Formula; Symmetry; Method; Volume [Å³ per atom]
AlLa; No. 63; vdW-DF3-opt2; 25.9